Calculated properties

formula; space group; theory; average volume per atom [Å3/atom]
SiBS4; #1; r²SCAN+rVV10; 24
Sn2Au3Na; #15; r2SCAN; 27
NbRuLi2O6; #146; r2SCAN; 10
La3SmAl2; Fmm2; r2SCAN; 29